DFT results

Task: estimate the r2SCAN+rVV10 result for the (011) crystal face of the monoclinic P21/c polymorph of ZrO₂ (with water at a chemical potential of -1.5 eV from a free molecule's energy at 0 K, lowest termination found) (remark: not checked against measurements).
Answer: water coverage 2.6 H2O per nm²

Q: What does r2SCAN+rVV10 give for the (101) surface of tetragonal (P42/nmc) HfO2 (indexed on the primitive cell, with water at a chemical potential of -1.0 eV from a free molecule's energy at 0 K, lowest termination found) (remark: not checked against measurements)?
A: The water coverage is 6.7 H2O per nm².

Task: estimate the r2SCAN+rVV10 result for the (111) surface of non-polar orthorhombic (Pbcn) Hf0.5Zr0.5O2 (with water at a chemical potential of -1.0 eV from a free molecule's energy at 0 K, lowest termination found) (remark: not checked against measurements).
Answer: water coverage 4.1 H2O per nm²